First-principles data

formula, case, method, remark, result
elementary step Mo(CO)5* + * → Mo(CO)4* + CO* on Mo(321), -, r2SCAN+rVV10//rev-vdW-DF2, this method puts whole depositions too far uphill, ΔE_r (each adsorbed species calculated separately) -1.30 eV
bare Ru(0001) slab, "reaction Hf(NEtMe)4 → C12H31HfN4* + H* (by C-H scission; Hf(NEtMe)4 = tetrakis(ethylmethylamido)hafnium) at a full inhibitor layer of trimethoxy(propyl)silane (bound by Si(nPr)(OMe)3 → SiC6H15O3* + ½ H2; 1.9 per nm²), in-plane cell area 1.57 nm²", r2SCAN+rVV10, "not checked against measurements; the inhibitors move aside, over an unknown barrier", E(adsorbed products) − E(separated reactants) -0.62 eV